{"compound": "TaPd₆Sn", "space_group": "No. 123", "method": "r2SCAN", "formation energy [eV/atom]": -0.5}